Computed values

We ran HSE06 on trigonal Cs$_2$K$_7$Sb$_3$ (cesium potassium antimonide) (P$\bar{3}$m1) and found that its computed band gap is 1.65 eV.
When the (0001) surface of K2Si4O9 (P63/m) is calculated with r²SCAN, the surface energy is 1.40 J/m².
We ran r²SCAN on the (10$\bar{1}$7) surface plane of rhombohedral SrAcS$_2$ (strontium actinium sulfide) (R$\bar{3}$m) and found that its work function is 2.39 eV.
When LiCa3ErO5 (C2) is calculated with r²SCAN, the static dielectric constant is 19.1.